DFT results

crystal	case	theory	remark	ω$_{harm}$ [cm-1]
low-cristobalite SiO$_2$(101) (single-silanol coverage: 4.9 nm⁻²)	gain peak (mostly the symmetric C-H stretch of CH3 bonded to N) in the infrared difference spectrum (after less before, reacting groups only, field normal to the surface, 20 cm-1 line width) of the step Hf-O-H* + Zr(NMe2)4 → Hf-O-Zr(NMe2)3* + HNMe2 (earlier: HfCl4 binds at O-H and loses Cl as HCl, then H2O replaces the grafted group's Cl with OH, releasing HCl (three times)), 1.6 nm² cell	r²SCAN+rVV10	such values missed their lab check in r2SCAN+rVV10; the product may have lower forms	2937